DFT results

With transition-state theory on HSE06-D3(BJ)//r2SCAN+rVV10 with a CCSD(T) cluster correction, we obtain for the reaction O-MoCl4* + GeH4 → O-MoHCl3* + GeH3Cl (ligand swap with a co-reactant; following O-H* + MoCl5 → O-MoCl4* + HCl; the grafted Mo is bonded to one O of the surface) on hydroxylated α-cristobalite SiO₂(101) with 4.9 single silanols per nm² (1.63 nm² surface cell) (remark: not checked against measurements) a log rate (base 10, s⁻¹ per free site) with the gas at 1 Torr as the initial state, at 100 °C of -6.9, a log rate (base 10, s⁻¹ per free site) with the gas at 1 Torr as the initial state, at 200 °C of -5.0, a log rate (base 10, s⁻¹ per free site) with the gas at 1 Torr as the initial state, at 300 °C of -3.7, a log rate (base 10, s⁻¹ per free site) with the gas at 1 Torr as the initial state, at 400 °C of -2.8, a base-10 logarithm of the rate constant (s⁻¹) at 100 °C, with the adsorbed state as the initial state of 1.3 and a base-10 logarithm of the rate constant (s⁻¹) at 200 °C, with the adsorbed state as the initial state of 3.5.
With transition-state theory on r2SCAN+rVV10, we obtain for the reaction Si3H8(g) + H* → SiH3* + Si2H6(g) (exchange with a surface group; the molecule's Si atom gives one of its own H atoms to the leaving group, and takes the surface's) at a surface Ge atom next to Si on H/Si(001)-(2×1) (2.36 nm² surface cell) (remark: not checked against measurements) a log rate (base 10, s⁻¹ per free site) with the gas at 1 Torr as the initial state, at 400 °C of -9.5, a log rate (base 10, s⁻¹ per free site) with the gas at 1 Torr as the initial state, at 600 °C of -7.0, a log rate (base 10, s⁻¹ per free site) with the gas at 1 Torr as the initial state, at 800 °C of -5.5, a log rate (base 10, s⁻¹ per free site) with the gas at 1 Torr as the initial state, at 1000 °C of -4.3, a base-10 logarithm of the rate constant (s⁻¹) at 400 °C, with the adsorbed state as the initial state of -0.3 and a base-10 logarithm of the rate constant (s⁻¹) at 600 °C, with the adsorbed state as the initial state of 2.6.
Calculations on the etch step (*Si)3SiH + H2O(g) → (*Si)2SiH(OH) + *SiH (H2O breaking the Si-Si back bond) on Si(111), with one H on each top Si atom (1.15 nm² cell) with transition-state theory on RPBE//r2SCAN+rVV10 (remark: r2SCAN+rVV10 missed its lab check on barriers) yield a lg(r/s⁻¹) per free surface site at 25 °C, starting from the gas at a pressure of 1 Torr of -31.9, a lg(r/s⁻¹) per free surface site at 250 °C, starting from the gas at a pressure of 1 Torr of -17.1 and a lg(r/s⁻¹) per free surface site at 600 °C, starting from the gas at a pressure of 1 Torr of -9.1.